Calculations on polar Pca2₁ Hf₀.₅Zr₀.₅O₂ containing La on 6.25% of cation sites together with compensating O-site vacancies on 1.56% of O sites ((111)-oriented film at +1% epitaxial strain, biaxial, one Hf₁₅Zr₁₅La₂O₆₃ special quasirandom structure, uniform switching in which polar layers become spacers and vice versa) with r2SCAN meta-GGA (remark: not checked against measurements) yield an energy barrier to polarisation reversal, ΔEb of 41.4 meV per formula unit, an energy of the switched state referenced to the as-built state, dopants staying on the same sites of 20.9 meV per formula unit and a ferroelectric polarization Ps along c, half of the total reversal 2P_s of 41.5 μC cm⁻².
Calculations on polar orthorhombic ZrO₂ (space group Pca2₁) ((001) film biaxially strained by -1%, P reversal in 32 f.u., lowest path found, path unconstrained) with r2SCAN meta-GGA (remark: not checked against measurements) yield an energy barrier to polarisation reversal, ΔEb of 31.4 meV per formula unit.
Calculations on cation-codoped polar orthorhombic ZrO₂ containing Y (6.25% of cation sites) and Nb (6.25% of cation sites) (σ = 0, Zr₂₈Y₂Nb₂O₆₄ SQS (one configuration), lowest path found for P reversal of 32 f.u., no constraint on the path) with HSE06 on r2SCAN+rVV10 geometries (remark: not checked against measurements; its saddle is one of uniform reversal) yield an energy barrier to polarisation reversal, ΔEb of 25.7 meV per formula unit.
Calculations on wurtzite GaN with Sc on 8.33% of the cation sites (stress-free, one quasi-random Ga44Sc4N48 cell, lowest unconstrained path found for polarization reversal in 48 formula units) with r2SCAN meta-GGA (remark: not checked against measurements) yield an energy barrier to polarisation reversal, ΔEb of 103.1 meV per formula unit.
With DFT-LDA, we obtain for HfO₂:Si (Pca2₁, Si on 6.25% of cation sites) ((001) layer, -1% biaxial strain, one quasi-random Hf₃₀Si₂O₆₄ structure, lowest polarization-inversion path found with no constraint on the path, 32 formula units) (remark: not checked against measurements; the path passes a structure below both polar states) an energy barrier to polarisation reversal, ΔEb of 14.7 meV per formula unit.
Calculations on Pca2_1 Hf₀.₅Zr₀.₅O₂:(Al,Sc) with 6.25% Al and 6.25% Sc on the cation sublattice and 3.12% charge-compensating V_O on the O sublattice (zero stress, one Hf₁₄Zr₁₄Al₂Sc₂O₆₂ SQS supercell, coherent switching path through the t-phase) with HSE06 on r2SCAN+rVV10 geometries (remark: not checked against measurements; a more distorted form of the stress-free polar phase is lower; probably an upper bound) yield an energy barrier to polarisation reversal, ΔEb of 46.1 meV per formula unit.
Calculations on In-doped wurtzite GaN with In on 4.17% of cation sites (σ = 0, Ga₄₆In₂N₄₈ SQS (one configuration), lowest path found for P reversal of 48 f.u., no constraint on the path) with HSE06 on r2SCAN+rVV10 geometries (remark: not checked against measurements) yield an energy barrier to polarisation reversal, ΔEb of 108.5 meV per formula unit.
With r2SCAN+rVV10, we obtain for polar orthorhombic HfO₂ (space group Pca2₁) (film orientation (001), biaxial strain +3%, switching mode uniform, path via Pbcm with O through the cation planes) (remark: not checked against measurements) an energy barrier to polarisation reversal, ΔEb of 172.9 meV per formula unit and a ferroelectric polarization Ps along c, half of the total reversal 2P_s of 73.7 μC cm⁻².
Calculations on polar Pca2₁ ZrO₂ containing Ca on 3.12% of cation sites together with compensating O-site vacancies on 1.56% of O sites ((001) layer, -2% biaxial strain, one quasi-random Zr₃₁CaO₆₃ structure, lowest polarization-inversion path found with no constraint on the path, 32 formula units) with HSE06 on r2SCAN+rVV10 geometries (remark: not checked against measurements) yield an energy barrier to polarisation reversal, ΔEb of 24.9 meV per formula unit.
With r2SCAN+rVV10, we obtain for polar orthorhombic (Pca21) HfO2 with In on 3.12% of the cation sites and Ta on 3.12% of the cation sites (stress-free, one quasi-random Hf30InTaO64 cell, uniform polarization reversal with the polar and spacer layers swapping roles) (remark: not checked against measurements) an energy barrier to polarisation reversal, ΔEb of 82.0 meV per formula unit, an energy of the switched state referenced to the as-built state, dopants staying on the same sites of -0.3 meV per formula unit and a ferroelectric polarization Ps along c, half of the total reversal 2P_s of 53.9 μC cm⁻².
With HSE06 on r2SCAN+rVV10 geometries, we obtain for polar orthorhombic (Pca21) ZrO2 with uncompensated vacancies on 4.69% of the O sites (stress-free, Zr32O61 cell, uniform polarization reversal with oxygen crossing the cation planes, through Pbcm) (remark: not checked against measurements) an energy barrier to polarisation reversal, ΔEb of 137.4 meV per formula unit.
With GGA-PBEsol, we obtain for polar Pca2₁ HfO₂ containing Be on 6.25% of cation sites together with compensating O-site vacancies on 3.12% of O sites (σ = 0, Hf₃₀Be₂O₆₂ SQS (one configuration), lowest path found for P reversal of 32 f.u., no constraint on the path) (remark: not checked against measurements) an energy barrier to polarisation reversal, ΔEb of 39.2 meV per formula unit.
With DFT-LDA, we obtain for w-AlN with 8.33% B on the cation sublattice, ordered as complete columns parallel to c (no applied stress, Al₄₄B₄N₄₈ supercell, polarity inversion in 48 f.u. via the lowest-energy unconstrained route found) (remark: not checked against measurements) an energy barrier to polarisation reversal, ΔEb of 87.2 meV per formula unit.
Calculations on GaN (wurtzite), Mg content 16.7% and Nb content 8.33% of cation sites (σ = 0, Ga₃₆Mg₈Nb₄N₄₈ SQS (one configuration), lowest path found for P reversal of 48 f.u., no constraint on the path) with HSE06 on r2SCAN+rVV10 geometries (remark: not checked against measurements) yield an energy barrier to polarisation reversal, ΔEb of 92.6 meV per formula unit.
Calculations on layer-ordered wurtzite GaN with Sc on 33.3% of cation sites, filling one basal plane after the next adjacent one (no applied stress, Ga₃₂Sc₁₆N₄₈ supercell, polarity inversion in 48 f.u. via the lowest-energy unconstrained route found) with HSE06 on r2SCAN+rVV10 geometries (remark: not checked against measurements) yield an energy barrier to polarisation reversal, ΔEb of 70.5 meV per formula unit.
Calculations on Ga,F-codoped polar orthorhombic ZrO₂ (Pca2₁) with Ga on 6.25% of cation sites and F on 3.12% of anion sites (cell relaxed to zero stress, single Zr₃₀Ga₂O₆₂F₂ SQS, all units switched together through Pbcm, oxygen penetrating the cation planes) with r2SCAN meta-GGA (remark: not checked against measurements) yield an energy barrier to polarisation reversal, ΔEb of 131.4 meV per formula unit, an energy of the switched state referenced to the as-built state, dopants staying on the same sites of 0.2 meV per formula unit and a ferroelectric polarization Ps along c, half of the total reversal 2P_s of 72.4 μC cm⁻².
Calculations on polar Pca2₁ Hf₀.₅Zr₀.₅O₂ containing Ca on 3.12% of cation sites together with compensating O-site vacancies on 1.56% of O sites ((111) layer, +1% biaxial strain, one quasi-random Zr₁₆Hf₁₅CaO₆₃ structure, lowest polarization-inversion path found with no constraint on the path, 32 formula units) with r2SCAN+rVV10 (remark: not checked against measurements) yield an energy barrier to polarisation reversal, ΔEb of 36.2 meV per formula unit.
Calculations on layer-ordered wurtzite AlN with La on 25% of cation sites, filling one basal plane after the next adjacent one (no applied stress, Al₃₆La₁₂N₄₈ supercell, polarity inversion in 48 f.u. via the lowest-energy unconstrained route found) with DFT-LDA (remark: not checked against measurements; the path passes a structure below both polar states) yield an energy barrier to polarisation reversal, ΔEb of 72.4 meV per formula unit.
With r2SCAN meta-GGA, we obtain for polar Pca2₁ Hf₀.₅Zr₀.₅O₂ containing Al on 6.25% of cation sites together with compensating O-site vacancies on 1.56% of O sites ((001) epitaxial film, biaxial strain of -3%, alloy modelled by one Hf₁₅Zr₁₅Al₂O₆₃ SQS, spatially uniform switching via a tetragonal structure) (remark: not checked against measurements) an energy barrier to polarisation reversal, ΔEb of 72.7 meV per formula unit, an energy of the switched state referenced to the as-built state, dopants staying on the same sites of 41.6 meV per formula unit and a ferroelectric polarization Ps along c, half of the total reversal 2P_s of 53.2 μC cm⁻².
Calculations on GaN (wurtzite), Mg content 8.33% and Nb content 4.17% of cation sites (σ = 0, Ga₄₂Mg₄Nb₂N₄₈ SQS (one configuration), lowest path found for P reversal of 48 f.u., no constraint on the path) with HSE06 on r2SCAN+rVV10 geometries (remark: not checked against measurements) yield an energy barrier to polarisation reversal, ΔEb of 102.1 meV per formula unit.
Calculations on Gd-doped wurtzite GaN with Gd on 8.33% of cation sites (σ = 0, Ga₄₄Gd₄N₄₈ SQS (one configuration), lowest path found for P reversal of 48 f.u., no constraint on the path) with r2SCAN+rVV10 (remark: not checked against measurements) yield an energy barrier to polarisation reversal, ΔEb of 100.0 meV per formula unit.
Calculations on polar Pca2₁ HfO₂ containing Er on 12.5% of cation sites together with compensating O-site vacancies on 3.12% of O sites (σ = 0, Hf₂₈Er₄O₆₂ SQS (one configuration), lowest path found for P reversal of 32 f.u., no constraint on the path) with HSE06 on r2SCAN+rVV10 geometries (remark: not checked against measurements; its saddle is one of uniform reversal) yield an energy barrier to polarisation reversal, ΔEb of 33.2 meV per formula unit.
Calculations on polar Pca2₁ HfO₂ containing Sr on 3.12% of cation sites together with compensating O-site vacancies on 1.56% of O sites ((001) epitaxial film, biaxial strain of -2%, alloy modelled by one Hf₃₁SrO₆₃ SQS, spatially uniform switching via a tetragonal structure) with GGA-PBEsol (remark: not checked against measurements; the tetragonal structure is distorted) yield an energy barrier to polarisation reversal, ΔEb of 72.4 meV per formula unit, an energy of the switched state referenced to the as-built state, dopants staying on the same sites of 33.4 meV per formula unit and a ferroelectric polarization Ps along c, half of the total reversal 2P_s of 55.1 μC cm⁻².
With r2SCAN meta-GGA, we obtain for polar orthorhombic (Pca21) HfO2 with Ce on 6.25% of the cation sites ((001) film at -1% biaxial strain, one quasi-random Hf30Ce2O64 cell, lowest unconstrained path found for polarization reversal in 32 formula units) (remark: not checked against measurements) an energy barrier to polarisation reversal, ΔEb of 39.3 meV per formula unit.
With DFT-LDA, we obtain for wurtzite GaN with Zn on 25% of the cation sites and Nb on 12.5% of the cation sites (stress-free, one quasi-random Ga30Zn12Nb6N48 cell, uniform polarization reversal through the layered hexagonal structure) (remark: not checked against measurements) an energy barrier to polarisation reversal, ΔEb of 266.6 meV per formula unit, an energy of the switched state referenced to the as-built state, dopants staying on the same sites of -2.8 meV per formula unit and a ferroelectric polarization Ps along c, half of the total reversal 2P_s of 131.0 μC cm⁻².
With r2SCAN+rVV10, we obtain for polar Pca2₁ Hf₀.₅Zr₀.₅O₂ containing Ga on 6.25% of cation sites together with compensating O-site vacancies on 1.56% of O sites (film orientation (111), biaxial strain +1%, one Hf₁₅Zr₁₅Ga₂O₆₃ SQS, switching path: uniform, via Pbcm, oxygen through the cation planes) (remark: not checked against measurements) an energy barrier to polarisation reversal, ΔEb of 150.8 meV per formula unit, an energy of the switched state referenced to the as-built state, dopants staying on the same sites of 9.6 meV per formula unit, a ferroelectric polarization Ps along c, half of the total reversal 2P_s of 72.6 μC cm⁻² and a spontaneous polarization Ps perpendicular to the film plane of 41.8 μC cm⁻².
With HSE06 on r2SCAN+rVV10 geometries, we obtain for B-doped wurtzite GaN with B on 4.17% of cation sites ((0001) layer, +3% biaxial strain, one quasi-random Ga₄₆B₂N₄₈ structure, lowest polarization-inversion path found with no constraint on the path, 48 formula units) (remark: not checked against measurements) an energy barrier to polarisation reversal, ΔEb of 93.4 meV per formula unit.
Calculations on HfO₂:C (Pca2₁, C on 6.25% of cation sites) (σ = 0, Hf₃₀C₂O₆₄ SQS (one configuration), lowest path found for P reversal of 32 f.u., no constraint on the path) with GGA-PBEsol (remark: not checked against measurements) yield an energy barrier to polarisation reversal, ΔEb of 36.5 meV per formula unit.
Calculations on ZrO₂:Ti (Pca2₁, Ti on 6.25% of cation sites) ((111) epitaxial film, biaxial strain of -1%, alloy modelled by one Zr₃₀Ti₂O₆₄ SQS, spatially uniform switching via a tetragonal structure) with DFT-LDA (remark: not checked against measurements) yield an energy barrier to polarisation reversal, ΔEb of 38.3 meV per formula unit, an energy of the switched state referenced to the as-built state, dopants staying on the same sites of 0.6 meV per formula unit and a ferroelectric polarization Ps along c, half of the total reversal 2P_s of 59.3 μC cm⁻².
Calculations on ZrO₂:Ti (Pca2₁, Ti on 3.12% of cation sites) (zero stress, one Zr₃₁TiO₆₄ SQS supercell, coherent switching path through the t-phase) with GGA-PBEsol (remark: not checked against measurements) yield an energy barrier to polarisation reversal, ΔEb of 37.5 meV per formula unit, an energy of the switched state referenced to the as-built state, dopants staying on the same sites of 0.0 meV per formula unit and a ferroelectric polarization Ps along c, half of the total reversal 2P_s of 54.1 μC cm⁻².
Calculations on polar orthorhombic (Pca21) Hf0.5Zr0.5O2 with Sc on 6.25% of the cation sites and compensating vacancies on 1.56% of the O sites ((001) film at 0% biaxial strain, one quasi-random Hf15Zr15Sc2O63 cell, lowest unconstrained path found for polarization reversal in 32 formula units) with r2SCAN+rVV10 (remark: not checked against measurements; the path passes a structure below both polar states) yield an energy barrier to polarisation reversal, ΔEb of 32.9 meV per formula unit.
With r2SCAN+rVV10, we obtain for wurtzite GaN with 4.17% Mg on the cation sublattice and 4.17% O on the anion sublattice (zero stress, single Ga₄₆Mg₂N₄₆O₂ SQS, homogeneous polarization switching via the nonpolar h-BN-like phase) (remark: not checked against measurements) an energy barrier to polarisation reversal, ΔEb of 445.4 meV per formula unit and an energy of the switched state referenced to the as-built state, dopants staying on the same sites of 0.4 meV per formula unit.